{"formula": "Y3GeO7", "sg": "C2221, orthorhombic", "xc": "r2SCAN and HSE06", "remark": "signs depend on the cell's orientation", "piezoelectric strain coefficient (d14) [pC/N]": 1.0, "piezoelectric strain coefficient (d25) [pC/N]": -1.1, "piezoelectric strain coefficient (d36) [pC/N]": -2.4}